First-principles data

Q: What does r2SCAN give for Cs2TlVSe4 (I-42m, No. 121) (-2.25% uniaxial strain along [110], other dimensions held)?
A: The lowest optical phonon at the zone centre (negative if imaginary) is 31.69 cm⁻¹.

Task: estimate the PBEsol result for PtCo3Al4 (P4/mmm, No. 123).
Answer: lowest optical phonon at the zone centre (negative if imaginary) 68.72 cm⁻¹

Task: estimate the LDA result for ZnSn5 (Cmmm, No. 65) (remark: doubtful: it relaxed to a cell whose proportions differ from the given one's by over 8%).
Answer: lowest optical phonon at the zone centre (negative if imaginary) -39.65 cm⁻¹

Task: estimate the LDA+SOC result for ordered Na0.5Li0.5TaS2 (P-3m1, No. 164) (-1.5% biaxial strain in the (0001) plane, other dimensions held).
Answer: lowest optical phonon at the zone centre (negative if imaginary) 50.03 cm⁻¹

Q: What does PET-OMAD-S (machine-learned potential) give for TiAuB (Cmcm, No. 63) (on the lattice of TiCuB)?
A: The lowest optical phonon at the zone centre (negative if imaginary) is 167.6 cm⁻¹.

Q: What does r2SCAN give for Al3P2Sb (P-4m2, No. 115)?
A: The lowest optical phonon at the zone centre (negative if imaginary) is 56.80 cm⁻¹.

Q: What does PBEsol give for Lu2Si2O7 (Fd-3m, No. 227)?
A: The lowest optical phonon at the zone centre (negative if imaginary) is 42.88 cm⁻¹, the mean electronic relative permittivity is 4.126, the long-wavelength refractive index (mean over directions) is 2.031 and the birefringence (extraordinary less ordinary index) is 0.000.
Experimentally, Lu2Si2O7 (C2/m) has a refractive index of 1.74 (Ce-doped).

Q: What does r2SCAN give for Sn3Ge8Si (P3m1, No. 156)?
A: The lowest optical phonon at the zone centre (negative if imaginary) is 34.83 cm⁻¹.

Q: What does r2SCAN give for L12 CrPt3 (Pm-3m, No. 221) (-0.75% biaxial strain in the (001) plane)?
A: The lowest optical phonon at the zone centre (negative if imaginary) is 118.0 cm⁻¹.

Q: What does PET-OMat-S+D3(BJ) (machine-learned potential) give for NS (P2_1/c, No. 14) (at 3 GPa) (remark: doubtful: a label or description may not fit the structure that was computed)?
A: The lowest optical phonon at the zone centre (negative if imaginary) is 114.5 cm⁻¹.

Q: What does HSE06 give for HfTi2AlB (P4/mmm, No. 123)?
A: The lowest optical phonon at the zone centre (negative if imaginary) is 168.0 cm⁻¹.

Task: estimate the PET-OMAD-S (machine-learned potential) result for ordered Hf0.5Ti2.5MoGa2 (C2/m, No. 12).
Answer: lowest optical phonon at the zone centre (negative if imaginary) 71.18 cm⁻¹

Task: estimate the PBEsol result for Rb2CaCl2I2 (I4/mmm, No. 139).
Answer: lowest optical phonon at the zone centre (negative if imaginary) 30.59 cm⁻¹, mean electronic relative permittivity 3.036, long-wavelength refractive index (mean over directions) 1.742 and birefringence (extraordinary less ordinary index) 0.041

Q: What does PET-MAD-S 1.6 (machine-learned potential) give for MgLaAg2Hg2 (P-3m1, No. 164)?
A: The lowest optical phonon at the zone centre (negative if imaginary) is 30.59 cm⁻¹.

Task: estimate the r2SCAN+D3(BJ) result for TiPb2S3Se3 (P3m1).
Answer: lowest optical phonon at the zone centre (negative if imaginary) 16.62 cm⁻¹

Task: estimate the PBEsol result for Y6BiO12 (R-3, No. 148) (-2.4% uniaxial strain along [0001]).
Answer: lowest optical phonon at the zone centre (negative if imaginary) 125.5 cm⁻¹